First-principles data

We ran DFT (PBE) on a P substitutional on O (site 2 of 4) in orthorhombic HfZrTi2O8 (No. 35) (dopant: P, 12.5%) and found that its total spin magnetic moment of the cell is 1 Bohr magnetons and its maximum atom-resolved spin moment is 0.828 Bohr magnetons. We ran DFT (LDA) on a neutral Al vacancy in α-Al2O3 (R-3c) (40-atom cell) and found that its total spin magnetic moment of the cell is 3 Bohr magnetons and its maximum atom-resolved spin moment is 0.352 Bohr magnetons.